First-principles data

* Sc3Ga4 (I4/mmm): r2SCAN Ga-site V$_{zz}$ -6.60 ×10²¹ V/m², Ga quadrupolar asymmetry parameter η$_Q$ 0.95, Ga quadrupolar coupling magnitude 27.3 MHz, maximum gallium nuclear quadrupole resonance (NQR) frequency 15.5 MHz
* YCo₃ZnB (P6/mmm): r2SCAN avg. Bader vol. (Y) 14.3 Å^3, avg. Bader vol. (Co) 13.2 Å^3, avg. Bader vol. (Zn) 14.1 Å^3, avg. Bader vol. (B) 8.2 Å^3
* Mg$_3$CuZn$_2$ (Cmcm): r2SCAN electronic density of states at the Fermi level N(E$_F$) 0.28 per eV per atom
* Na$_2$TlYF$_8$ (Pmmm): r2SCAN avg. Bader vol. (Na) 7.9 Å^3, avg. Bader vol. (Tl) 14.3 Å^3, avg. Bader vol. (Y) 11.9 Å^3, avg. Bader vol. (F) 14.1 Å^3
* C₂₂H₁₈CuEr₂N₂O₁₈ (P1̄): r²SCAN+rVV10 elastic tensor component C$_{44}$ 9.9 GPa, elastic tensor component C$_{55}$ 18.2 GPa, elastic tensor component C$_{66}$ 13.2 GPa, elastic tensor component C$_{14}$ -0.6 GPa, elastic tensor component C$_{15}$ 15.9 GPa, elastic tensor component C$_{16}$ 5.0 GPa
* LaIn$_8$ (I4/mmm): r2SCAN L* (CIELAB colour) 93, colour parameter a* -1, CIELAB b* 1, colour coordinate C* (CIELAB) 1
* FeUI$_6$ (C2/m): r²SCAN+U+rVV10 largest spin magnetic moment in an atom-centered sphere 3.65 Bohr magnetons
* Hf$_6$N (P-31c): r2SCAN ε$_2$ at 0.5 eV excluding the intraband (Drude) term 40, ε$_2$ at 0.75 eV excluding the intraband (Drude) term 42, ε$_2$ at 1 eV excluding the intraband (Drude) term 36, ε$_2$ at 1.25 eV excluding the intraband (Drude) term 28, ε$_2$ at 1.5 eV excluding the intraband (Drude) term 27, ε$_2$ at 2 eV excluding the intraband (Drude) term 19
* Y$_3$PtGa$_3$Sn$_2$ (P-62m): r2SCAN bulk modulus B 74 GPa
* La2Ni4AgGe3 (P-4m2): r2SCAN reflectance trough wavelength 720 nm, reflectance R(λ$_{dip}$) 52 %
* Ce$_5$ON$_4$ (Immm): r2SCAN O-site V$_{zz}$ -0.21 ×10²¹ V/m², O quadrupolar asymmetry parameter η$_Q$ 0.57, O quadrupolar coupling magnitude 0.129 MHz, maximum oxygen nuclear quadrupole resonance (NQR) frequency 0.037 MHz
* HfZrPt$_4$Zn$_2$ (P4/mmm): r2SCAN N(E$_F$) with SOC 0.06 per eV per atom, cohesive energy per atom with spin-orbit coupling (SOC) 5.34 eV/atom
* MgZnAl$_2$ (I4/mmm): r2SCAN mean net atomic charge of Mg from Bader analysis 1.55 e, mean net atomic charge of Zn from Bader analysis -0.78 e, mean net atomic charge of Al from Bader analysis -0.38 e
* Ba$_2$Ru$_3$O$_9$ (I23): HSE06 calculated E$_{gap}$ 0.00 eV
* barium chromate (Cmcm): r²SCAN + SOC hole-band spin splitting 0.00 meV, k-linear spin-splitting coefficient of the valence band 0.00 eV Å, conduction-electron spin splitting 0.00 meV, CB spin-splitting coefficient α 0.00 eV Å
* VRuGa (I4mm): r2SCAN formation energy from the elements -0.39 eV/atom
* Sc3MgAl2 (P4/mmm): r2SCAN ε$_2$ at 0.5 eV excluding the intraband (Drude) term 21, ε$_2$ at 0.75 eV excluding the intraband (Drude) term 20, ε$_2$ at 1 eV excluding the intraband (Drude) term 26, ε$_2$ at 1.25 eV excluding the intraband (Drude) term 30, ε$_2$ at 1.5 eV excluding the intraband (Drude) term 35, ε$_2$ at 2 eV excluding the intraband (Drude) term 24
* NiIrPt$_2$ (Cmmm), Ir-193 Mossbauer data: r2SCAN Ir isomer shift δ (vs. Ir metal) -0.11 mm/s
* Ta$_2$Nb$_5$Ru (Pbam): r2SCAN cell volume per atom 17.4 Å3/atom
* Fe$_{13}$Co$_3$ (P4/mmm): r2SCAN avg. Bader vol. (Fe) 11.4 Å^3, avg. Bader vol. (Co) 11.9 Å^3
* potassium cyanide (R3m): r²SCAN shifted to the HSE06 gap refractive index at 589 nm (E ⊥ c) 1.49, index of refraction for c-polarized light (589 nm) 1.69; vs experiment: KCN (Fm-3m): refractive index = 1.41 (single crystal, at 589 nm, 298 K)
* HfZrZn2In (Amm2): r2SCAN hafnium 5d occupation number per atom 3.4, hafnium 5d band centre (filled states only, Fermi level at zero) -1.82 eV, zirconium 4d occupation number per atom 3.4, zirconium 4d band centre (filled states only, Fermi level at zero) -1.62 eV, zinc 3d occupation number per atom 9.9, zinc 3d band centre (filled states only, Fermi level at zero) -7.31 eV
* BaSrZnF6 (P-31c): r2SCAN Ba-site V$_{zz}$ -0.64 ×10²¹ V/m², Ba quadrupolar asymmetry parameter η$_Q$ 0.00, Ba quadrupolar coupling magnitude 3.66 MHz, maximum barium nuclear quadrupole resonance (NQR) frequency 1.83 MHz, Sr-site V$_{zz}$ 7.36 ×10²¹ V/m², Sr quadrupolar asymmetry parameter η$_Q$ 0.00
* Y$_3$Ru$_2$Ir (P4/mmm): r2SCAN bare Drude plasma energy 6.09 eV, smallest principal Drude plasma energy ħω_p 5.95 eV, lowest bulk plasmon energy 11.59 eV, LSPR quality factor −ε′/ε″ (λ = 633 nm) 0.27, solar absorptance at zero transmittance 39 %, luminous transmittance of a 10 nm thick film 40 %
* BaRh$_5$Si$_3$ (Cmcm): r2SCAN hyperbolic spectral bandwidth Δ(ħω) 0.00 eV, mean imaginary part of the interband dielectric function from 800 to 2500 nm 42
* C$_2$H$_{10}$As$_2$N$_2$O$_4$ (C2/c): r²SCAN+rVV10 elastic tensor component C$_{46}$ -2.5 GPa
* NaTl$_3$Sb$_2$Te$_6$ (C2/m): r²SCAN+rVV10 thallium 6s occupation number per atom 1.7, thallium 6s band centre (filled states only, Fermi level at zero) -5.12 eV, thallium 6p occupation number per atom 1.4, antimony 5s occupation number per atom 1.9, antimony 5s band centre (filled states only, Fermi level at zero) -8.80 eV, antimony 5p occupation number per atom 2.7
* CaMn$_6$Ge$_6$ (P6/mmm): r2SCAN avg. Bader vol. (Ca) 11.9 Å^3, avg. Bader vol. (Mn) 12.0 Å^3, avg. Bader vol. (Ge) 17.8 Å^3
* Zr$_5$Mn$_4$Ir (P4/mmm): r2SCAN G 48.8 GPa, Young's modulus (Y) 125 GPa, Poisson's coefficient ν 0.28, D$_{calc}$ 7.73 g/cm³, bulk modulus of elasticity 96.6 GPa, Ranganathan–Ostoja-Starzewski anisotropy index 0.83
* Ni$_2$SnP (Pnma): r2SCAN elastic tensor component C$_{44}$ 95.0 GPa, elastic tensor component C$_{55}$ 75.4 GPa, elastic tensor component C$_{66}$ 67.0 GPa
* RbK2PuI8 (P-1): r²SCAN+U Pu-6d N(E$_F$) per eV per Pu atom 0.001, Pu-5f N(E$_F$) per eV per Pu atom 3.60, I-5p N(E$_F$) per eV per I atom 0.10
* Ti$_2$MnSi$_2$ (Immm): r2SCAN mean imaginary part of the interband dielectric function from 800 to 2500 nm 42